Simulation summary

Compound	Case	Functional	Remark	Result
clean rutile TiO2(110)	ordered monolayer of the sulfonic acid C10H5F17O3S (R-SO3H → RSO3* + H*, R = 1H,1H,2H,2H-perfluorodecyl, H* on a surface anion), 2.61 molecules per square nanometre, with 1 in the computational cell	r²SCAN+rVV10 on rev-vdW-DF2 geometries	this kind of calculation missed its lab check; sensitive to the slab's thickness; such changes were mostly too negative	coating-induced vacuum level shift without band bending -0.13 eV
pristine NiAl(110)	ordered monolayer of the phosphonic acid C4H11O3P (R-PO(OH)2 → RPO3H* + ½ H2, R = butyl), 4.33 molecules per square nanometre, with 1 in the computational cell	r²SCAN+rVV10 on rev-vdW-DF2 geometries	this kind of calculation missed its lab check; such changes were mostly too negative	ΔΦ -2.03 eV
adsorbate-free Ag(111) surface	ordered monolayer of the amine C12H27N (R-NH2 → RNH2*, R = dodecyl), 5.56 molecules per square nanometre, with 2 in the computational cell	rev-vdW-DF2	this kind of calculation missed its lab check; such changes were mostly too negative; not every molecule is bonded to the surface	ΔΦ -1.77 eV
bare TiN(100)	ordered monolayer of the phosphonic acid C12H24F3O3P (R-PO(OH)2 → RPO3H* + ½ H2, R = 12,12,12-trifluorododecyl), 3.2 molecules per nm², 2 per cell	BEEF-vdW on rev-vdW-DF2 geometries	this kind of calculation missed its lab check; such changes were mostly too negative	ΔΦ 1.60 eV
pristine GaN(10-10)	ordered monolayer of the alcohol C18H38O (R-OH → RO* + H*, R = octadecyl, H* on a surface anion), 3.04 molecules per square nanometre, with 1 in the computational cell	rev-vdW-DF2	this kind of calculation missed its lab check; such changes were mostly too negative	coating-induced vacuum level shift without band bending -0.18 eV
adsorbate-free Ir(111) surface	ordered monolayer of the thiol C7H8S (R-SH → RS* + ½ H2, R = benzyl), 5.24 molecules per square nanometre, with 2 in the computational cell	optB88-vdW on rev-vdW-DF2 geometries	this kind of calculation missed its lab check; such changes were mostly too negative; noisy by about 0.05 eV	ΔΦ -2.08 eV
H-saturated diamond(111) with a single H bonded to each surface C atom	ordered monolayer of the alkyne C6H10 (C-H* + R-C≡CH → C-CH=CHR*, R = butyl), 4.56 molecules per square nanometre, with 1 in the computational cell	r²SCAN+rVV10 on rev-vdW-DF2 geometries	this kind of calculation missed its lab check; such changes were mostly too negative	coating-induced vacuum level shift without band bending -0.45 eV
bare CoSi2(111), ending in a Si-Co-Si trilayer	ordered monolayer of the phosphonic acid C18H39O3P (R-PO(OH)2 → RPO3H* + ½ H2, R = octadecyl), 4.1 molecules per square nanometre, with 2 in the computational cell	r²SCAN+rVV10 on rev-vdW-DF2 geometries	this kind of calculation missed its lab check; such changes were mostly too negative; a proton has passed between the heads, so the equation gives their average form; includes a rearrangement of the surface	ΔΦ -3.31 eV